Computed values

One impact of a neutral 25 eV Ar atom on initially bare Cu(111), after adding 9.1 Cl per nm² (incident along the normal, on a line that passes 0.30 Å from Cu 0.5 Å below the top and 1.30 Å from Cu 2.5 Å below the top, slab at 0 K, depths below the host's highest atom, negative above it) was studied in r²SCAN molecular dynamics (remark: one trajectory, not a mean), where its instantaneous projectile kinetic energy (t = 40.9 fs) equals 2.39 eV, its instantaneous projectile kinetic energy (t = 58.3 fs) equals 2.70 eV, its instantaneous projectile kinetic energy (t = 76 fs) equals 2.87 eV, its instantaneous projectile kinetic energy (t = 92.5 fs) equals 3.19 eV, its instantaneous projectile kinetic energy (t = 108.9 fs) equals 3.33 eV and its instantaneous projectile kinetic energy (t = 125.1 fs) equals 3.34 eV.
One impact of a neutral 35 eV Ar atom on monoclinic-phase HfO2(-111) without adsorbates (incidence along the surface normal, impact parameter 0.80 Å with respect to O at 1.2 Å depth and 1.59 Å with respect to Hf at 1.2 Å depth, surface temperature 0 K, depth counted downward from the top host atom) was studied in r²SCAN molecular dynamics (remark: one trajectory, not a mean), where its instantaneous projectile kinetic energy (t = 40.1 fs) equals 6.55 eV, its instantaneous projectile kinetic energy (t = 79.4 fs) equals 2.72 eV, its instantaneous projectile kinetic energy (t = 119.8 fs) equals 2.26 eV, its instantaneous projectile kinetic energy (t = 175.9 fs) equals 2.54 eV and its instantaneous projectile kinetic energy (t = 211.9 fs) equals 2.57 eV.
Within r²SCAN molecular dynamics, one impact of a neutral 6.8 eV Xe atom on pristine platinum (111) surface (incidence angle 45° from the surface normal, impact parameters 0.92 and 1.05 Å to two top-layer Pt atoms, slab at 0 K, depth measured from the topmost host atom, positive inward) (remark: one trajectory, not a mean) is found to have an instantaneous projectile kinetic energy (t = 123.1 fs) of 2.40 eV, an instantaneous projectile kinetic energy (t = 140.4 fs) of 2.60 eV, an instantaneous projectile kinetic energy (t = 199.7 fs) of 3.45 eV, an instantaneous projectile kinetic energy (t = 228.5 fs) of 3.49 eV, an instantaneous projectile kinetic energy (t = 257.2 fs) of 3.46 eV and an instantaneous projectile kinetic energy (t = 315.1 fs) of 3.40 eV.
One impact of a neutral 5 eV Ar atom on graphite(0001) (incident at 45° from the normal, on a line that passes 1.90 Å from C at the top and 1.47 Å from C at the top, slab at 0 K, depths below the host's highest atom, negative above it) was studied in r²SCAN molecular dynamics (remark: the total energy wasn't well conserved; one trajectory, not a mean), where its instantaneous projectile kinetic energy (t = 1.3 fs) equals 5.03 eV, its instantaneous projectile kinetic energy (t = 15.6 fs) equals 4.91 eV, its instantaneous projectile kinetic energy (t = 28.6 fs) equals 4.37 eV, its instantaneous projectile kinetic energy (t = 44.2 fs) equals 3.09 eV, its instantaneous projectile kinetic energy (t = 49.4 fs) equals 2.73 eV and its instantaneous projectile kinetic energy (t = 62.4 fs) equals 2.32 eV.
Within r²SCAN molecular dynamics, one impact of a neutral 25 eV Ar atom on pristine tungsten (110) surface (projectile launched perpendicular to the surface, aimed to miss top-layer tungsten by 0.87 Å and tungsten 2.1 Å deep by 0.84 Å, 0 K substrate, depths taken from the highest host atom, negative above it) (remark: one trajectory, not a mean) is found to have an instantaneous projectile kinetic energy (t = 36.6 fs) of 9.65 eV, an instantaneous projectile kinetic energy (t = 45.7 fs) of 10.79 eV, an instantaneous projectile kinetic energy (t = 62.5 fs) of 14.39 eV, an instantaneous projectile kinetic energy (t = 77.8 fs) of 15.20 eV, an instantaneous projectile kinetic energy (t = 85.4 fs) of 15.28 eV and an instantaneous projectile kinetic energy (t = 100.5 fs) of 15.28 eV.